{"formula": "gaseous PO(OH)", "case": "name: hydroxooxophosphorus", "xc": "binary-encounter-Bethe (BEB) theory on Hartree-Fock orbitals with an ωB97M-V threshold", "remark": "not checked against measurements", "maximum of the total ionization cross section σ_ion(E) for electron collisions [Å²]": 5.69, "electron energy at the ionization cross section maximum [eV]": 89}
{"formula": "gaseous AlI2", "case": "name: aluminium diiodide", "xc": "binary-encounter-Bethe (BEB) theory on Hartree-Fock orbitals with an ωB97M-V threshold", "remark": "not checked against measurements", "maximum of the total ionization cross section σ_ion(E) for electron collisions [Å²]": 13.9, "electron energy at the ionization cross section maximum [eV]": 51}
{"formula": "gaseous Ru(iPrCp)", "case": "name: (isopropylcyclopentadienyl)ruthenium", "xc": "binary-encounter-Bethe (BEB) theory on Hartree-Fock orbitals with an ωB97M-V threshold", "remark": "not checked against measurements; Hartree-Fock's electronic state may differ from DFT's", "maximum of the total ionization cross section σ_ion(E) for electron collisions [Å²]": 25.7, "electron energy at the ionization cross section maximum [eV]": 72}
{"formula": "gaseous VO2(OH)", "case": "name: hydroxodioxovanadium", "xc": "binary-encounter-Bethe (BEB) theory on Hartree-Fock orbitals with an ωB97M-V threshold", "remark": "not checked against measurements; its ionization threshold is unsure; Hartree-Fock's electronic state may differ from DFT's", "maximum of the total ionization cross section σ_ion(E) for electron collisions [Å²]": 7.32, "electron energy at the ionization cross section maximum [eV]": 101}
{"formula": "gaseous InMe2(SH)", "case": "name: dimethyl(sulfanyl)indium", "xc": "binary-encounter-Bethe (BEB) theory on Hartree-Fock orbitals with an ωB97M-V threshold", "remark": "not checked against measurements", "maximum of the total ionization cross section σ_ion(E) for electron collisions [Å²]": 14.1, "electron energy at the ionization cross section maximum [eV]": 70}
{"formula": "gaseous ScBr2(NH2)", "case": "name: amidodibromoscandium", "xc": "binary-encounter-Bethe (BEB) theory on Hartree-Fock orbitals with an ωB97M-V threshold", "remark": "not checked against measurements; Hartree-Fock's electronic state may differ from DFT's", "maximum of the total ionization cross section σ_ion(E) for electron collisions [Å²]": 13.8, "electron energy at the ionization cross section maximum [eV]": 65}
{"formula": "gaseous CHClI2", "case": "name: chlorodiiodomethane", "xc": "binary-encounter-Bethe (BEB) theory on Hartree-Fock orbitals with an ωB97M-V threshold", "remark": "not checked against measurements", "maximum of the total ionization cross section σ_ion(E) for electron collisions [Å²]": 15.3, "electron energy at the ionization cross section maximum [eV]": 60}
{"formula": "gaseous Ru(dmae)2", "case": "name: bis(2-dimethylaminoethoxo)ruthenium", "xc": "binary-encounter-Bethe (BEB) theory on Hartree-Fock orbitals with an ωB97M-V threshold", "remark": "not checked against measurements; Hartree-Fock's electronic state may differ from DFT's; a ground state's spin is unsure", "maximum of the total ionization cross section σ_ion(E) for electron collisions [Å²]": 34.3, "electron energy at the ionization cross section maximum [eV]": 80}
{"formula": "gaseous SbH2(SH)", "case": "name: dihydrido(sulfanyl)antimony", "xc": "binary-encounter-Bethe (BEB) theory on Hartree-Fock orbitals with an ωB97M-V threshold", "remark": "not checked against measurements", "maximum of the total ionization cross section σ_ion(E) for electron collisions [Å²]": 9.62, "electron energy at the ionization cross section maximum [eV]": 56}
{"formula": "gaseous Ru(N2)", "case": "name: (dinitrogen)ruthenium", "xc": "binary-encounter-Bethe (BEB) theory on Hartree-Fock orbitals with an ωB97M-V threshold", "remark": "not checked against measurements; Hartree-Fock's electronic state may differ from DFT's", "maximum of the total ionization cross section σ_ion(E) for electron collisions [Å²]": 10.3, "electron energy at the ionization cross section maximum [eV]": 74}
{"formula": "gaseous HfFCl", "case": "name: chlorofluorohafnium", "xc": "binary-encounter-Bethe (BEB) theory on Hartree-Fock orbitals with an ωB97M-V threshold", "remark": "not checked against measurements; Hartree-Fock's electronic state may differ from DFT's", "maximum of the total ionization cross section σ_ion(E) for electron collisions [Å²]": 8.50, "electron energy at the ionization cross section maximum [eV]": 71}
{"formula": "gaseous InMe3(thf)", "case": "name: trimethyl(tetrahydrofuran)indium", "xc": "binary-encounter-Bethe (BEB) theory on Hartree-Fock orbitals with an ωB97M-V threshold", "remark": "not checked against measurements", "maximum of the total ionization cross section σ_ion(E) for electron collisions [Å²]": 24.6, "electron energy at the ionization cross section maximum [eV]": 76}
{"formula": "gaseous GaMe(OH)2", "case": "name: dihydroxo(methyl)gallium", "xc": "binary-encounter-Bethe (BEB) theory on Hartree-Fock orbitals with an ωB97M-V threshold", "remark": "not checked against measurements", "maximum of the total ionization cross section σ_ion(E) for electron collisions [Å²]": 8.98, "electron energy at the ionization cross section maximum [eV]": 90}
{"formula": "gaseous AlFI", "case": "name: fluoroiodoaluminium", "xc": "binary-encounter-Bethe (BEB) theory on Hartree-Fock orbitals with an ωB97M-V threshold", "remark": "not checked against measurements", "maximum of the total ionization cross section σ_ion(E) for electron collisions [Å²]": 8.84, "electron energy at the ionization cross section maximum [eV]": 60}
{"formula": "gaseous AuS", "case": "name: gold monosulfide", "xc": "binary-encounter-Bethe (BEB) theory on Hartree-Fock orbitals with an ωB97M-V threshold", "remark": "not checked against measurements; Hartree-Fock's electronic state may differ from DFT's", "maximum of the total ionization cross section σ_ion(E) for electron collisions [Å²]": 9.54, "electron energy at the ionization cross section maximum [eV]": 68}
{"formula": "gaseous SiCl2(CO)", "case": "name: carbonyldichlorosilicon", "xc": "binary-encounter-Bethe (BEB) theory on Hartree-Fock orbitals with an ωB97M-V threshold", "remark": "not checked against measurements", "maximum of the total ionization cross section σ_ion(E) for electron collisions [Å²]": 11.8, "electron energy at the ionization cross section maximum [eV]": 72}
{"formula": "gaseous BH(NHMe)2", "case": "name: bis(methylamino)borane", "xc": "binary-encounter-Bethe (BEB) theory on Hartree-Fock orbitals with an ωB97M-V threshold", "remark": "not checked against measurements", "maximum of the total ionization cross section σ_ion(E) for electron collisions [Å²]": 12.4, "electron energy at the ionization cross section maximum [eV]": 76}
{"formula": "gaseous SiHMe2", "case": "name: hydridodimethylsilicon", "xc": "binary-encounter-Bethe (BEB) theory on Hartree-Fock orbitals with an ωB97M-V threshold", "remark": "not checked against measurements", "maximum of the total ionization cross section σ_ion(E) for electron collisions [Å²]": 9.87, "electron energy at the ionization cross section maximum [eV]": 66}
{"formula": "gaseous Co(PF3)2", "case": "name: bis(trifluorophosphine)cobalt", "xc": "binary-encounter-Bethe (BEB) theory on Hartree-Fock orbitals with an ωB97M-V threshold", "remark": "not checked against measurements; its ionization threshold is unsure; Hartree-Fock's electronic state may differ from DFT's", "maximum of the total ionization cross section σ_ion(E) for electron collisions [Å²]": 12.9, "electron energy at the ionization cross section maximum [eV]": 114}
{"formula": "gaseous HCOOMe", "case": "name: methyl formate", "xc": "binary-encounter-Bethe (BEB) theory on Hartree-Fock orbitals with an ωB97M-V threshold", "maximum of the total ionization cross section σ_ion(E) for electron collisions [Å²]": 7.23}
{"formula": "gaseous PH(NH2)", "case": "name: amidohydridophosphorus", "xc": "binary-encounter-Bethe (BEB) theory on Hartree-Fock orbitals with an ωB97M-V threshold", "remark": "not checked against measurements; a structure keeps a stray imaginary mode", "maximum of the total ionization cross section σ_ion(E) for electron collisions [Å²]": 6.79, "electron energy at the ionization cross section maximum [eV]": 64}
{"formula": "gaseous SnCl3(NSi2H6)", "case": "name: trichloro(disilylamido)tin", "xc": "binary-encounter-Bethe (BEB) theory on Hartree-Fock orbitals with an ωB97M-V threshold", "remark": "not checked against measurements", "maximum of the total ionization cross section σ_ion(E) for electron collisions [Å²]": 21.2, "electron energy at the ionization cross section maximum [eV]": 69}
{"formula": "gaseous TiCl3(OSiH3)", "case": "name: trichloro(siloxo)titanium", "xc": "binary-encounter-Bethe (BEB) theory on Hartree-Fock orbitals with an ωB97M-V threshold", "remark": "not checked against measurements; Hartree-Fock's electronic state may differ from DFT's", "maximum of the total ionization cross section σ_ion(E) for electron collisions [Å²]": 16.6, "electron energy at the ionization cross section maximum [eV]": 75}
{"formula": "gaseous SiMe3(NEt2)", "case": "name: (diethylamino)trimethylsilane", "xc": "binary-encounter-Bethe (BEB) theory on Hartree-Fock orbitals with an ωB97M-V threshold", "remark": "not checked against measurements", "maximum of the total ionization cross section σ_ion(E) for electron collisions [Å²]": 24.8, "electron energy at the ionization cross section maximum [eV]": 74}